First-principles data

At the r²SCAN level, Cs3RbTe2 (space group Pmc21) shows a heat of formation of -1.24 eV atom⁻¹.
According to GGA-PBE, InAu4Y (space group F-43m, #216) has a heat of formation of -0.45 eV atom⁻¹.
According to r2SCAN+U, LiNiTiO4 (space group Imma) has a heat of formation of -2.26 eV atom⁻¹.
At the HSE06+D3 level, B3SeS4 (space group P2_1/m, #11) shows a heat of formation of -0.38 eV atom⁻¹.